Calculated properties

compound; space group; case; functional; remark; result
capture of a free electron by vapor-phase Fe(CO)3(PF3) with dissociation to Fe(CO)3⁻ + PF3; -; -; B2GP-PLYP-D3(BJ)//ωB97X-D3(BJ); "not checked against measurements; a ground state's spin is unsure; spin-contaminated"; thermodynamic threshold energy at 0 K 0.37 eV
NH3* dissociation to NH2* + H* on the Ru/Si termination of CsCl-type RuSi(110), Si-precovered at 10.3 nm⁻²; -; 0.97 nm² cell; rev-vdW-DF2; -; "length of the breaking N-H bond in the transition state 1.40 Å; ν_imag of the transition state (magnitude, slab frozen) 1143 cm^-1; net atomic Bader charges summed over the adsorbate in the transition state -0.47 e; change in forward activation energy on including zero-point energy -0.18 eV"
a-InZnO (In:Zn = 2:1); -; O atom (bonded to 4 In at 2.07 to 2.27 Å), defect-free, quenched sample 3; LAK on r2SCAN geometries; "such values missed their lab check; a learned potential made the glass"; nuclear quadrupole coupling constant C_Q of ¹⁷O -2.33 MHz
amorphous-phase Ga2O3; -; "O atom (bonded to 3 Ga; 2.31 Å from the defect) at an O vacancy (charge +2; the missing O was bonded to 3 Ga; nearest metals Ga at 2.3 Å, Ga at 2.3 Å, Ga at 2.5 Å, Ga at 3.1 Å and Ga at 3.1 Å)"; HSE06 on r2SCAN geometries; "such values missed their lab check; a learned potential made the glass"; nuclear quadrupole coupling constant C_Q of ¹⁷O 7.03 MHz
baddeleyite-type hafnia; -; pair made of lutetium incorporated on the hafnium sublattice and yttrium incorporated on the hafnium sublattice, charge -1, spin 1/2, about C1 symmetry, nucleus: Hf with 7 O at 2.05 to 2.21 Å, 2.1 Å from the atom with the most spin; PBEsol on HSE06 geometries; "this charge is never the stable one; the isotropic part lacks core polarization"; "A_iso(¹⁷⁷Hf) -15.3 MHz; ¹⁷⁷Hf anisotropic hyperfine parameter b (A∥ = a + 2b) -0.42 MHz"
amorphous In-Ga-Zn oxide (In:Ga:Zn = 5:1:6); -; "O atom (bonded to 4 Zn; 2.99 Å from the defect) at an O vacancy holding one H (charge -1; as H on metal; the missing O was bonded to 1 In and 2 Zn; nearest metals Zn at 1.9 Å, Zn at 2.0 Å, In at 2.4 Å, In at 2.7 Å and Zn at 2.8 Å)"; LAK on r2SCAN geometries; "such values missed their lab check; a learned potential made the glass; metals trap two of the electrons, and in HSE06 such forms are almost never as stable as charge +1"; nuclear quadrupole coupling constant C_Q of ¹⁷O -1.47 MHz
Ti72Al18C10 in amorphous form; -; melt-quenched; DFT-PBEsol; a learned potential made the glass; electronic density of states at the Fermi energy 1.1 states/(eV atom)
wurtzite AlN; P63mc; Hf on Al's site next to Ti on Al's site, charge -1, spin 3/2, about C1 symmetry, nucleus: Al with 4 N at 1.85 to 1.92 Å, 2.93 Å from the atom with the most spin; DD-PBE0 on HSE06 geometries; "the ground state is unsure; the isotropic part lacks core polarization"; "isotropic ²⁷Al HFCC 1.08 MHz; b(²⁷Al) = (A∥ − A_iso)/2 2.32 MHz"
4H-silicon carbide; P63mc; pair made of vanadium incorporated on the silicon sublattice and a carbon self-interstitial, 4H polytype, charge +2, Cs symmetry, atom: the defect's C, with 2 C and 1 V as neighbours; DFT-r2SCAN; further local modes may be missing; "highest local vibrational mode (LVM) frequency with only this atom allowed to move 1125 cm^-1; Einstein-oscillator wavenumber ν̃_E for one atom vibrating along its second-stiffest axis in an otherwise rigid lattice 748 cm^-1; lowest vibrational wavenumber from the single-atom partial Hessian (all other atoms frozen) 403 cm^-1"
anatase TiO2 (I41/amd) with W on 3.12% of the Ti sites (9.1×10²⁰ cm⁻³); -; periodic array of neutral dopants, at the undoped r2SCAN lattice, no spin-orbit coupling; LAK on r2SCAN geometries; the same calculation in HSE06 missed its lab check; calculated energy gap change due to doping, between the band edges of host character 0.058 eV
iridium oxide; P42/mnm; carbon trapped by the oxygen vacancy, C next to 3 Ir and 1 O; DFT-r2SCAN; -; "net Bader charge of carbon -0.32 e; Bader atomic volume of carbon 9.2 Å3"
GaAl3P4; P-43m; Ta on Ga's site, an ordered alloy; DFT-HSE06; -; "most positive stable charge state 2 e; lower limit of the stable charge states 0.00 e"
a-InZnO (In:Zn = 1:2); -; "Zn atom (neighbours O at 1.95, 2.03, 2.03 and 2.09 Å; nearest metal Zn at 2.86 Å; 3.27 Å from the defect) at an O vacancy (charge +2; the missing O was bonded to 1 In and 3 Zn; nearest metals Zn at 1.6 Å, Zn at 2.2 Å, Zn at 2.2 Å, In at 3.2 Å and In at 3.3 Å)"; HSE06 on r2SCAN geometries; "such values missed their lab check; a learned potential made the glass; includes a lasting rearrangement of the glass"; "⁶⁷Zn quadrupolar coupling constant C_Q -12.1 MHz; quadrupolar asymmetry 0.78"
a-HfO2/a-In2O3 stack; -; "In atom (bonded to 5 O at 2.03 to 2.50 Å; 2.4 Å from the defect's centre; 3.1 Å into the amorphous In2O3 from the interface) at an O vacancy (charge 0; 1.3 Å into the amorphous In2O3 from the interface) in a stack"; r2SCAN ΔSCF on HSE06 geometries; "atoms' shifts narrowly missed their lab check; one small model of the interface"; defect-induced shift in the In 3d binding energy of the same atom 0.01 eV
3R-MoS2; R3m; interstitial Ag; r2SCAN+rVV10 with HSE06 band edges; a lower state may be missing; "most positive stable charge state 1 e; lower limit of the stable charge states 0.00 e"
gaseous GeH3Br; -; name: bromogermane; binary-encounter-Bethe (BEB) theory on G0W0 levels//ωB97X-D3(BJ); not checked against measurements; "electron-impact ionisation rate coefficient for Maxwellian electrons at kT = 2 eV 2.6e-16 m³/s; electron-impact ionisation rate coefficient for Maxwellian electrons at kT = 3 eV 2.2e-15 m³/s; electron-impact ionisation rate coefficient for Maxwellian electrons at kT = 5 eV 1.5e-14 m³/s; electron-impact ionisation rate coefficient for Maxwellian electrons at kT = 10 eV 7.3e-14 m³/s"